Simulation summary

When Hg3SeS2 (space group Cc) is calculated with HSE06+D3, the computed lowest direct bandgap is 0.22 eV, the computed fundamental gap including spin–orbit effects is 0.19 eV, the ρ is 7.94 g/cm3 and the E_hull (compound itself excluded from the hull) is 9 meV atom⁻¹. We ran HSE06 on monoclinic TlTeS (space group P2₁/c) and found that its computed lowest direct bandgap is 0.62 eV. We ran HSE06 on orthorhombic Ga₄S₃ (space group Pnnm) and found that its computed lowest direct bandgap is 1.67 eV and its computed fundamental gap including spin–orbit effects is 1.45 eV. We ran HSE06 on orthorhombic Sm₂O₃ (space group Immm) (remark: 4f levels left out) and found that its computed lowest direct bandgap is 4.91 eV and its computed fundamental gap including spin–orbit effects is 4.65 eV. When Sm2O3 (cubic, Ia-3) is measured, the band gap is 5.0 eV. When Sm2O3 (phase not stated) is measured, the band gap is 5.0 eV.